Simulation summary

Calculations on (CH3)2NH adsorbed on a bare GaP(110) slab (undissociated, 0.80 molecules/nm²) with r2SCAN+rVV10 yield a min. d(N–Ga), adsorbate N to surface Ga of 2.12 Å, a largest adsorption-induced change in C-N bond length of 0.024 Å, a largest adsorption-induced change in N-H bond length of 0.012 Å and a largest adsorption-induced change in C-H bond length of -0.011 Å.